First-principles data

transition-state theory on rev-vdW-DF2//r²SCAN+rVV10 (no better than guessing on published processes) run on Cu(111) (clean) vs. a-SiO2 (4.1 OH nm⁻²), initial uptake of HfCl4 after the inhibitor bis(dimethylamino)dimethylsilane (100 Pa; a layer with a one-molecule gap in each cell wherever it stays), precursor pressure at the surface 10 Pa (remark: this method missed its lab check on sticking probabilities; first steps on ideal surfaces, not a film's selectivity; one patch of a glass that a learned potential made; the limits are for a further step that takes 1 s or no time; the slab has a lower form; this approach missed its lab check on selectivity; uptake on SiO2 may be too high) finished: lower bound on the base-10 logarithm of the uptake rate on Cu(111) relative to SiO2 at 150 °C = -6.5, lower bound on the base-10 logarithm of the uptake rate on Cu(111) relative to SiO2 at 250 °C = -7.4, upper bound on log10 of the uptake-rate ratio, Cu(111) to SiO2, at 150 °C = 2.3, upper bound on log10 of the uptake-rate ratio, Cu(111) to SiO2, at 250 °C = 2.8